otherwise hydrogen-covered 4H-SiC(112̄0), reaction NH2* → NH2(g) (desorption of a radical) at a surface Si atom, H* on an C next to the site, 1.07 nm² cell by r2SCAN+rVV10 (remark: not checked against measurements) → E_des 4.46 eV
otherwise clean GaP(001)-2×4 with mixed dimers, reaction CH3* → CH3(g) (desorption of a radical) at a surface Ga atom, a neighbouring P bears nothing, 2.36 nm² cell by HSE06-D3(BJ)//r2SCAN+rVV10 (remark: not checked against measurements) → E_des 1.39 eV
otherwise clean GaAs(001)-β2(2×4), reaction Ga(CH3)2* → GaCH3* + CH3(g) (desorption of a radical) at a surface As atom at the trench's edge, 2.55 nm² cell by HSE06-D3(BJ)//r2SCAN+rVV10 (remark: not checked against measurements; includes a rearrangement of the surface) → E_des 3.14 eV
H-precovered InP(001)-(2×2), reaction site excepted, reaction CH3* → CH3(g) (desorption of a radical) at a surface P atom, one H on each dimer, a neighbouring P bears H, 1.39 nm² cell by HSE06-D3(BJ)//r2SCAN+rVV10 (remark: not checked against measurements) → E_des 3.21 eV